Computed values

[hybrid DFT (HSE06)] Pd2As in P-62m, r2SCAN structure: product ρλ of resistivity and mean free path (constant mean free path, along a) = 14.4 ×10⁻¹⁶ Ω m², product ρλ of resistivity and mean free path (constant mean free path, along c) = 16.1 ×10⁻¹⁶ Ω m², product ρλ of resistivity and mean free path (constant mean free path, from the conductivity's mean over directions) = 14.9 ×10⁻¹⁶ Ω m²
[r2SCAN-D4//ωB97X-D3(BJ)] the gas-phase dissociation ZnH(tBu) → ZnH + tBu (remark: not checked against measurements): bond dissociation energy at 0 K = 2.25 eV
[DFT (r2SCAN)] hexagonal Si3Ti5 in P63/mcm, No. 193, gold diffusing interstitially: magnetic moment of Au (in the lowest state) = 0.0 μB, relaxation volume (in the lowest state) = 18.6 Å³, shortest Au-Ti distance (in the lowest state) = 2.68 Å, shortest Au-Si distance (in the lowest state) = 2.96 Å
[unimolecular rate theory on ωB97M-V//PBE0-D3(BJ)] gaseous SiCl3OH, 10 Pa in N2 diluent (100 Pa) (remark: this method missed its lab check on main-group rates): log10 of the total one-step unimolecular decomposition rate in s⁻¹ (100 °C) = -23.0, log10 of the total one-step unimolecular decomposition rate in s⁻¹ (200 °C) = -15.0, log10 of the total one-step unimolecular decomposition rate in s⁻¹ (300 °C) = -10.1, log10 of the total one-step unimolecular decomposition rate in s⁻¹ (400 °C) = -6.7, temperature at which the total one-step unimolecular decomposition rate reaches 0.01 s⁻¹ = 615 °C
[B2GP-PLYP-D3(BJ)//ωB97X-D3(BJ)] F⁻ production by DEA to gas-phase SiHFClBr with SiHClBr as the neutral fragment (remark: not checked against measurements): thermochemical threshold energy at 0 K = 3.15 eV
[optB88-vdW//r2SCAN+rVV10] bare W(110) surface, reaction [C2H3O2]* + Mo(C6H6)2 → [C2H3O2]Mo(C6H6)* + C6H6 at a full inhibitor layer of acetic acid (bound by AcOH → C2H3O2* + ½ H2; 7.4 per nm²), A = 1.48 nm² per cell (remark: not checked against measurements; a lower path may exist; from a constrained structure, not a true saddle): activation barrier (from the adsorbed state) = 2.46 eV
[ωB97M-V/SMD//B3LYP-D4 with no outer waters] Cr(C4H4O6)(H2O)4⁺ (aq), octahedral, quartet, ligand bound by 1 alcohol O and 1 carboxyl O, protonated at alcohol O and carboxyl O; ligand, in any protonation state: L-tartrate: intrinsic atomic orbital charge on Cr = 1.53 e, intrinsic atomic orbital charge on the L-tartrate ligand = -1.19 e, mean intrinsic atomic orbital charge per water ligand = 0.17 e, intrinsic atomic orbital charge on the most positive H = 0.445 e, spin population on Cr = 2.91
[harmonic transition-state theory on optB88-vdW//rev-vdW-DF2] PF* → F* + P* on the Si-terminated IrSi(011) surface (b < a < c setting) (remark: the same calculation in rev-vdW-DF2 missed its lab check on barriers): log10 of the forward rate constant in s⁻¹ (200 °C) = 11.2, log10 of the forward rate constant in s⁻¹ (300 °C) = 11.4, log10 of the forward rate constant in s⁻¹ (400 °C) = 11.6, log10 of the backward rate constant in s⁻¹ (300 °C, per site at unit coverages) = 4.5
[rev-vdW-DF2] amorphous SiO2 with 4.1 OH/nm², band of the O-H stretch of hydrogen-bonded OH bonded to Si (one mode per cell) at the reacting site after the step O-H* + O-SiCl3* → (O)2SiCl2* + HCl (earlier: SiCl4 binds at O-H and loses Cl as HCl), in-plane cell area of 1.5 nm² (remark: one small patch, and a learned potential made the glass; the product may have lower forms): mean length of the stretching bonds = 0.978 Å
[ωB97M-V//ωB97X-D3(BJ)] Br⁺ fragment ion production via e⁻ + SnHBr → SnH + Br⁺ + 2e⁻ in the gas phase (remark: not checked against measurements): thermochemical threshold energy at 0 K = 14.93 eV
[rev-vdW-DF2] the reaction RuH(PF2)2(PF3)2* → RuH(PF2)2(PF3)* + PF3* on Ru(0001) (remark: the barrier may be far too high, as the path may not begin at the reactant's lowest pose; the path may not begin at the reactant's pose): Ru-P distance in the transition state (breaking bond) = 2.72 Å, magnitude of the transition state's imaginary frequency (rigid slab) = 14 cm-1, net Bader charge on the adsorbate in the transition state = -0.60 e, zero-point correction to the forward barrier = -0.04 eV
[ωB97M-V//ωB97X-D3(BJ)] gas-phase dissociative electron attachment e⁻ + IrCp(CO)(NH3) → Ir(CO)(NH3) + Cp⁻ (remark: not checked against measurements): thermochemical threshold energy at 0 K = 1.15 eV